Calculated properties

Q: What does LAK on r²SCAN geometries give for a Ga atom (bonded to 4 O; 2.89 Å from the defect) at interstitial H (charge -1; as H on metal; nearest metals Ga at 1.6 Å, Ga at 2.0 Å, Ga at 2.7 Å, Ga at 2.9 Å and Ga at 2.9 Å) in amorphous Ga₂O₃ (a-Ga₂O₃) (remark: such values missed their lab check; a learned potential made the glass; usually not the lowest form at this charge)?
A: The ⁷¹Ga quadrupolar coupling constant C_Q is -17.1 MHz.

Q: What does GGA-PBEsol give for polar orthorhombic HfO₂ (space group 29) with cation-site Mg at 6.25% and compensating O vacancies on 3.12% of the O sublattice ((111) thin film, in-plane biaxial strain -2%, one Hf₃₀Mg₂O₆₂ quasirandom supercell, homogeneous ferroelectric switching along the Pbcm path in which O²⁻ penetrates the cation planes) (remark: the same calculation in r2SCAN+rVV10 missed its lab check; real films switch at far lower fields)?
A: The Ec,int from the path's maximum slope, forward direction is 24.5 MV/cm and the intrinsic coercive field from max. dE/dP along the path, backward switching is 17.5 MV/cm.

Task: estimate the r²SCAN on HSE06 geometries result for a F–vacancy defect pair (F(O)–V(Mg)) in MgO (charge +1, spin 1, about Cs symmetry, nucleus: F with 5 Mg at 2.08 to 2.20 Å, part of the defect, 4.32 Å from the atom with the most spin) (remark: HSE06, which gave the structure, may spread the hole too far; in a test radical the isotropic part was over 25% off the all-electron value).
Answer: ¹⁹F isotropic hyperfine interaction A_iso -3.56 MHz and ¹⁹F axial hyperfine parameter (A∥ − a_iso)/2 1.16 MHz

Q: What does r²SCAN+rVV10//rev-vdW-DF2 give for dissociation of cyclic CH(SiI₂)CHCHCHCH* into (Cp)* + SiI₂* on Co/Si-terminated CoSi₂(110) (remark: not checked against measurements; an adsorbate has partly split)?
A: The ΔrE for separately adsorbed species is 0.19 eV.